{"formula": "rhombohedral Ag2Al3Zn3", "sg": "R32", "xc": "PET-OMAD-S (machine-learned potential)", "lowest optical phonon at the zone centre (negative if imaginary) [cm⁻¹]": 68.92}
{"formula": "tetragonal AgAsIn2S2", "sg": "I-4m2", "case": "under an applied pressure of 1 GPa", "xc": "DFT (LDA)", "lowest optical phonon at the zone centre (negative if imaginary) [cm⁻¹]": 33.58}
{"formula": "cubic Ru3Si", "sg": "Fm-3m", "xc": "AM05", "lowest optical phonon at the zone centre (negative if imaginary) [cm⁻¹]": 101.8}
{"formula": "Ga3AlNAs3", "sg": "P3m1", "xc": "DFT-PBEsol", "lowest optical phonon at the zone centre (negative if imaginary) [cm⁻¹]": 46.83}
{"formula": "trigonal Al3In3P2Sb4", "sg": "P3m1", "xc": "PET-OMAD-S (machine-learned potential)", "lowest optical phonon at the zone centre (negative if imaginary) [cm⁻¹]": 27.46}
{"formula": "VRuCuZn", "sg": "F-43m", "xc": "DFT-HSE06", "remark": "doubtful", "lowest optical phonon at the zone centre (negative if imaginary) [cm⁻¹]": 152.7}
{"formula": "orthorhombic Ge2HfO8Pb", "sg": "Pmmm", "xc": "DFT-PBEsol", "lowest optical phonon at the zone centre (negative if imaginary) [cm⁻¹]": 68.92}
{"formula": "rhombohedral Ga3N7Sc4", "sg": "R3m", "case": "with the lattice vectors of Sc4In3N7", "xc": "DFT-r2SCAN", "lowest optical phonon at the zone centre (negative if imaginary) [cm⁻¹]": -234.0, "mean electronic relative permittivity": 9.338, "long-wavelength refractive index (mean over directions)": 3.056}
{"formula": "monoclinic S2Se4Sn2Te", "sg": "C2", "xc": "DFT (LDA)", "lowest optical phonon at the zone centre (negative if imaginary) [cm⁻¹]": 55.39}
{"formula": "cubic Al2Mg6N", "sg": "Fm-3m", "case": "with the lattice vectors of Mg6In2N", "xc": "DFT-HSE06", "lowest optical phonon at the zone centre (negative if imaginary) [cm⁻¹]": 100.4}
{"formula": "Sn2Pb3Se2Te3", "sg": "R3m", "xc": "DFT-r2SCAN", "lowest optical phonon at the zone centre (negative if imaginary) [cm⁻¹]": -31.25}
{"formula": "tetragonal ordered Sc0.5In0.5N", "sg": "P4/nmm", "xc": "DFT-HSE06", "lowest optical phonon at the zone centre (negative if imaginary) [cm⁻¹]": 119.7}
{"formula": "Hf2TiS2Se4", "sg": "P3m1", "xc": "r2SCAN+D3(BJ)", "lowest optical phonon at the zone centre (negative if imaginary) [cm⁻¹]": 19.26}
{"formula": "3R-molybdenum diselenide", "case": "uniaxial [1-100] strain of +1.5%", "xc": "GFN1-xTB (tight binding)", "lowest optical phonon at the zone centre (negative if imaginary) [cm⁻¹]": 128.3}
{"formula": "orthorhombic As3In4N", "sg": "Amm2", "case": "-1.5% biaxial strain parallel to (001)", "xc": "DFT-r2SCAN", "lowest optical phonon at the zone centre (negative if imaginary) [cm⁻¹]": 37.57}
{"formula": "tetragonal HfIn2Sn", "sg": "I-4m2", "xc": "DFT-PBEsol", "lowest optical phonon at the zone centre (negative if imaginary) [cm⁻¹]": 70.98}
{"formula": "orthorhombic N2O3Si3", "sg": "Cmcm", "xc": "MACE-MPA-0 (machine-learned potential)", "lowest optical phonon at the zone centre (negative if imaginary) [cm⁻¹]": -25.47}
{"formula": "orthorhombic potassium aluminate", "sg": "Pna21", "xc": "DFT-PBEsol", "lowest optical phonon at the zone centre (negative if imaginary) [cm⁻¹]": 67.61}
{"formula": "tetragonal CdRu2Sc3", "sg": "P4/mmm", "xc": "DFT-r2SCAN", "lowest optical phonon at the zone centre (negative if imaginary) [cm⁻¹]": 80.21}
{"formula": "tetragonal AgBaMg", "sg": "I4/mmm", "xc": "DFT-PBEsol", "lowest optical phonon at the zone centre (negative if imaginary) [cm⁻¹]": 56.08, "resistivity from phonons at 300 K (in the basal plane) [μΩ cm]": 23.88, "resistivity from phonons at 300 K (along c) [μΩ cm]": 73.46, "electron-phonon coupling constant λ": 0.402, "electrons' mean free path at 300 K [nm]": 6.685}
{"formula": "Ti5W3", "sg": "Cmmm", "xc": "PET-MAD-S 1.6 (machine-learned potential)", "lowest optical phonon at the zone centre (negative if imaginary) [cm⁻¹]": 73.27}
{"formula": "orthorhombic Hf3Pb", "sg": "Cmcm", "xc": "DFT-r2SCAN", "lowest optical phonon at the zone centre (negative if imaginary) [cm⁻¹]": 58.76}
{"formula": "tetragonal Ba2Ca7Cd2Sr", "sg": "I4mm", "xc": "DFT-r2SCAN", "lowest optical phonon at the zone centre (negative if imaginary) [cm⁻¹]": 36.53}
{"formula": "MoPd3", "sg": "R-3m", "xc": "DFT-HSE06", "lowest optical phonon at the zone centre (negative if imaginary) [cm⁻¹]": 68.03}